Crystal, Space group, System, Functional, Result
SrTiF6 (strontium hexafluorotitanate), Fm-3m, -, DFT (PBEsol), volume 19.5 Å³ per atom
MgHgTe2, P3m1, -, SG4, calculated smallest direct gap 0.307 eV
Zr3Pd4BiAs3, I222, -, DFT (PBEsol), shear modulus (Hill average) 38.32 GPa; Young's modulus (Hill average) 103.5 GPa; highest zone-centre vibration of the computed cell 249.5 cm⁻¹; energy of mixing from Zr3Pd4As4 and Zr3Pd4Bi4 in the I-42m structure 22.37 meV/atom; Poisson's ratio (Hill average) 0.350; longitudinal speed of sound in a polycrystal 4.502 km/s
InAl3P3Bi, P3m1, at 4.5 GPa, r2SCAN meta-GGA, lowest optical phonon at the zone centre (negative if imaginary) 35.80 cm⁻¹
TiNbVW, F-43m, "(001) biaxial strain, ε = -0.75%", DFT (PBEsol), lowest optical phonon at the zone centre (negative if imaginary) 163.7 cm⁻¹
Sn2PbSi, P-6m2, -, DFT-LDA, density of states within about 0.2 eV of the Fermi level 0.208 states/eV per atom
CuAl2PSe2, I-4m2, -, HSE06 hybrid DFT, calculated band gap 2.08 eV
Rb2TaSCl5, I4mm, -, HSE06 hybrid DFT, calculated smallest direct gap 3.482 eV
Pt2ZnCu5, I4/mmm, -, r2SCAN meta-GGA, density 12.66 g/cm³; mean distance to the nearest neighbour 2.598 Å; lattice constant a 5.196 Å; lattice constant c 7.514 Å; mean distance from the Zn site to its 12 nearest neighbours 2.617 Å
TlGa2AlAs4, I-42m, -, r²SCAN+SOC, volume 24.4 Å³ per atom
NaGaO2 (sodium gallate), R3m, -, B3PW91, calculated band gap 5.15 eV
TiV5Sn2, P-4m2, -, PET-OMat-S (machine-learned potential), bulk modulus 131 GPa